Calculations on the reaction C6H13S* + H* → HexSH at a full inhibitor layer of hexanethiol (bound by HexSH + OH* → C6H13S* + H2O; 4.5 per nm²) on amorphous Al<sub>2</sub>O<sub>3</sub> with 7.2×10¹⁴ OH/cm² (1.11 nm² supercell) with transition-state theory on r²SCAN+rVV10 (remark: this method missed its lab check on layers' densities and losses; one patch of a glass that a learned potential made; the slab has a lower form) yield a log10 of net reaction events per site per second at 150 °C, disregarding competing reactions of 0.8, a log10 of net reaction events per site per second at 250 °C, disregarding competing reactions of 4.0, a log10 of net reaction events per site per second at 350 °C, disregarding competing reactions of 5.6 and a log10 of net reaction events per site per second at 450 °C, disregarding competing reactions of 6.7. Calculations on the reaction Mo(NtBu)2(NMe2)2 → Mo(NtBu)2(NMe2)* + NMe2* (Mo(NtBu)2(NMe2)2 = bis(tert-butylimido)bis(dimethylamido)molybdenum) at a full inhibitor layer of butylphosphonic acid (bound by BuPO3H2 → PC4H10O3* + ½ H2; 5.9 per nm²), less one molecule per cell, on bare Mo(110) (1.54 nm² cell, gas at 10 Pa) with transition-state theory on optB88-vdW//r²SCAN+rVV10 (remark: not checked against measurements; a surface atom is drawn up, over an unknown barrier; from a constrained structure, not a true saddle; its electronic state is in doubt; the final products' energy is unknown; the inhibitors move aside, over an unknown barrier; the reference layer relaxed to a lower form; the top may be a constrained point on the way into the layer; with estimated vibrations) yield a log10 of net reaction events per site per second at 150 °C, disregarding competing reactions of -95.5, a log10 of net reaction events per site per second at 250 °C, disregarding competing reactions of -78.5 and a log10 of net reaction events per site per second at 350 °C, disregarding competing reactions of -66.9. With transition-state theory on optB88-vdW//r²SCAN+rVV10, we obtain for the reaction Zr(NMe2)4 → C8H23N4Zr* + H* (by C-H scission; Zr(NMe2)4 = tetrakis(dimethylamido)zirconium) at a full inhibitor layer of (dimethylamino)trimethylsilane (bound by SiMe3(NMe2) → SiC5H14N* + ½ H2; 2.0 per nm²), less one molecule per cell, on W(110) (clean surface) (A = 1.48 nm², P = 10 Pa) (remark: not checked against measurements; other bonds change too; with estimated vibrations) a log10 of net reaction events per site per second at 150 °C, disregarding competing reactions of 4.2, a log10 of net reaction events per site per second at 250 °C, disregarding competing reactions of 4.1 and a log10 of net reaction events per site per second at 350 °C, disregarding competing reactions of 3.9. With transition-state theory on r²SCAN+rVV10, we obtain for the reaction Mo(C6H6)2 → C12H11Mo* + H* (by C-H scission, on the surface's metal atoms) at a full inhibitor layer of butanethiol (bound by BuSH → C4H9S* + ½ H2; 5.6 per nm²), less one molecule per cell, on bare TiN(100) (1.78 nm² cell, gas at 10 Pa) (remark: not checked against measurements; a spectator ligand has slipped on or left its metal; a structure isn't fully relaxed; assumes that the H is carried off; no saddle was found; other bonds change too; the inhibitors move aside, over an unknown barrier; the products lie above the transition state; the reference layer relaxed to a lower form; with estimated vibrations) a log10 of net reaction events per site per second at 150 °C, disregarding competing reactions of -34.5, a log10 of net reaction events per site per second at 250 °C, disregarding competing reactions of -27.9 and a log10 of net reaction events per site per second at 350 °C, disregarding competing reactions of -23.4.